DFT results

Within r2SCAN, tetragonal PrY3Zn2 (P4/mmm, no. 123) is found to have a volume of 27 Å³/atom.

triclinic BaGa2GeS6 (P1, no. 1) was studied in an independent-particle absorption spectrum (r2SCAN, shifted to HSE06's gap), where its calculated height of the onset of absorption above the band gap equals 0.09 eV, its birefringence at 589 nm equals 0.059 and its refractive index at 589 nm equals 2.40.

Within a thermal average over PBEsol's bands (fitted to HSE06's), tetragonal TbZnSbO (P4/nmm, no. 129) is found to have an electrons' conductivity mass on HSE06's bands of 1.046 mₑ.

Within r2SCAN, monoclinic SrTaF7 (P21/m, no. 11) is found to have a static permittivity of 8.